## Hf1 Zn5 Zr4 (P4/mmm), uniaxial [100] strain of -1.6%
PET-OMat-S (machine-learned potential) results
energy relative to the unstrained structure: 0.748 meV per atom
applied uniaxial stress (σ > 0 for tension): -0.823 GPa

## Sn4SSe3 (C2/m), -2.4% uniaxial strain along [001], other dimensions held
MS0 results
energy relative to the unstrained structure: 5.120 meV per atom
applied uniaxial stress (σ > 0 for tension): -2.608 GPa

## Fe4 Ga1 Ti3 (P4/mmm), under biaxial strain of +1.5% in the (001) plane
DFT-PBEsol results
energy relative to the unstrained structure: 6.750 meV per atom
half-trace of the in-plane stress tensor (compression negative): 6.196 GPa

## Ag1 Se8 Y5 (I-4), strained +1.12% in shear between [001] and [100]
SevenNet-0 (machine-learned potential) results
energy relative to the unstrained structure: 0.149 meV per atom
τ$_{shear}$: 0.178 GPa

## Cu2 Lu1 O2 Sc1 Se2 (P4mm), uniaxial [110] strain of -1.5%
SevenNet-0+D3(BJ) (machine-learned potential) results
energy relative to the unstrained structure: 1.407 meV per atom
applied uniaxial stress (σ > 0 for tension): -2.047 GPa

## Al2 Ga3 P4 Sb1 (Imm2), +4.5% biaxial strain in (001), no Poisson relaxation
GFN1-xTB (tight binding) results
energy relative to the unstrained structure: 39.52 meV per atom
half-trace of the in-plane stress tensor (compression negative): 5.541 GPa

## C$_8$H$_5$ClN$_4$ (P-1), +1% biaxial strain in (001), no Poisson relaxation
r2SCAN+D3(BJ) results
energy relative to the unstrained structure: 0.194 meV per atom
half-trace of the in-plane stress tensor (compression negative): 0.286 GPa

## C1 Co2 (Pnnm), +1.6% uniaxial deformation along [001], cell otherwise fixed
SevenNet-l3i5 (machine-learned potential) results
energy relative to the unstrained structure: 2.659 meV per atom
applied uniaxial stress (σ > 0 for tension): 5.820 GPa

## Co2PtNi (Amm2), -3% biaxial strain in the (100) plane
DFT-PBEsol results
remark: doubtful
energy relative to the unstrained structure: 34.72 meV per atom
half-trace of the in-plane stress tensor (compression negative): -16.32 GPa

## Ge1 Ru2 Si1 (P2$_1$), +2.4% biaxial strain in (010), no Poisson relaxation
DFT-PBEsol results
energy relative to the unstrained structure: 20.34 meV per atom
half-trace of the in-plane stress tensor (compression negative): 9.620 GPa

## Co1 Ge2 Ni7 Si2 (Pm), under biaxial strain of -1% in the (010) plane
PET-OMat-S (machine-learned potential) results
energy relative to the unstrained structure: 1.674 meV per atom
half-trace of the in-plane stress tensor (compression negative): -2.394 GPa

## Ga2 Se1 Te1 (P6$_3$mc), +1.6% biaxial strain in (0001), no Poisson relaxation
rev-vdW-DF2 results
energy relative to the unstrained structure: 3.672 meV per atom
half-trace of the in-plane stress tensor (compression negative): 1.415 GPa

## L12 TiPt3 (Pm-3m), -2% uniaxial strain along [110]
DFT-PBEsol results
energy relative to the unstrained structure: 6.900 meV per atom
applied uniaxial stress (σ > 0 for tension): -7.673 GPa

## Cu2 Hg1 Sn1 Te4 (I-42m), +2.4% uniaxial deformation along [001], cell otherwise fixed
SOGGA results
energy relative to the unstrained structure: 3.352 meV per atom
applied uniaxial stress (σ > 0 for tension): 1.610 GPa

## Ge1 Ir4 Si3 Zr4 (Pm), uniaxial [100] strain of -4.5%
MACE-MPA-0 (machine-learned potential) results
energy relative to the unstrained structure: 21.52 meV per atom
applied uniaxial stress (σ > 0 for tension): -9.077 GPa

## As1 Ba2 Ga1 Pd6 (R-3m), -1.5% uniaxial deformation along [0001], cell otherwise fixed
DFT-r2SCAN results
energy relative to the unstrained structure: 1.800 meV per atom
applied uniaxial stress (σ > 0 for tension): -1.738 GPa

## Pb5SnSe6 (P-3m1), +2% uniaxial strain along [0001]
DFT-r2SCAN results
energy relative to the unstrained structure: 1.795 meV per atom
applied uniaxial stress (σ > 0 for tension): 1.021 GPa

## Fe3 Rh1 Ta4 (P4/mmm), strained +1.5% in shear between [100] and [001]
DFT-HSE06 results
remark: doubtful
energy relative to the unstrained structure: -3.332 meV per atom
τ$_{shear}$: -0.996 GPa

## Cd4ZnS5 (R3m), +1.6% biaxial strain in the (0001) plane
PET-MAD-S 1.6 (machine-learned potential) results
energy relative to the unstrained structure: 3.789 meV per atom
half-trace of the in-plane stress tensor (compression negative): 1.533 GPa

## Fe1 Mn5 (Cm), under biaxial strain of +1.6% in the (100) plane
MEAM (force field) results
energy relative to the unstrained structure: 2.643 meV per atom
half-trace of the in-plane stress tensor (compression negative): 2.027 GPa

## Fe1 La1 Si3 (I4mm), uniaxial [110] strain of -1.5%
MACE-MPA-0 (machine-learned potential) results
energy relative to the unstrained structure: 1.809 meV per atom
applied uniaxial stress (σ > 0 for tension): -2.308 GPa

## antiperovskite Sr3SnO (Pm-3m), +1.5% shear strain between [110] and [001]
DFT-r2SCAN results
energy relative to the unstrained structure: 0.818 meV per atom
τ$_{shear}$: 0.630 GPa

## Mn3Sn2 (Pnma), +1.8% shear strain between [100] and [010]
DFT-HSE06 results
remark: doubtful
energy relative to the unstrained structure: 0.760 meV per atom
τ$_{shear}$: 0.656 GPa

## CdCN2 (R-3m), +3.6% shear strain between [11-20] and [0001]
DFT (LDA) results
energy relative to the unstrained structure: 0.227 meV per atom
τ$_{shear}$: 0.184 GPa